Computed values

hexagonal lutetium bismuthide [P-6m2, No. 187] / r2SCAN meta-GGA / net spin moment: 0.00 μB per atom
rhombohedral Cu9Cd3GeSb3S13 [R3, No. 146] / HSE06 hybrid DFT / net spin moment: 0.00 μB per atom
monoclinic V2O3F2 [C2/m, No. 12] / r2SCAN+U+rVV10 (remark: the magnetic order is undecided) / net spin moment: 0.29 μB per atom
KNaAl2Bi2Sb6 [Pmn21] / r2SCAN+rVV10 / net spin moment: 0.00 μB per atom